DFT results

r²SCAN predicts that ErGePd2 (Pnma) has a G of 48.1 GPa, an E-modulus of 129 GPa, a Poisson coefficient of 0.34, a ρ of 10.5 g/cm³, a hydrostatic bulk modulus of 131 GPa and an elastic anisotropy index Aᵁ of 0.18.

r²SCAN gives HfPd9Cu2 (P4/mmm) a G of 56.5 GPa, an E-modulus of 153 GPa, a Poisson coefficient of 0.36, a ρ of 11.8 g/cm³, a hydrostatic bulk modulus of 179 GPa and an elastic anisotropy index Aᵁ of 1.4.